First-principles data

Q: What does PBEsol give for Os replacing Rh (OsRh) in trigonal RhBaSbO6 [No. 149] (on 1 of 6 sublattice sites)?
A: The substitution energy is -2.1 eV.

Task: estimate the r²SCAN result for Fe replacing Mg (FeMg) in tetragonal BiMgBaF [No. 129] (on 1 of 8 sublattice sites).
Answer: substitution energy 2.0 eV